Simulation summary

Q: What does r²SCAN + T-matrix and Boltzmann transport give for Mn on Si's site in 4H-SiC (P63mc) (4H polytype, quasi-cubic (k) Si site, charge -2, 5 unpaired electrons, no free-carrier scattering, averaged over directions) (remark: this method missed its lab check on dopants that give free carriers; the defect's scattering is probably a little low; leaves out scattering by the defect's spin or reorientation)?
A: The number density of defects degrading the 300 K lattice thermal conductivity by 10% is 4e+18 cm⁻³ and the number density of defects degrading the 300 K lattice thermal conductivity by 50% is 9.2e+19 cm⁻³.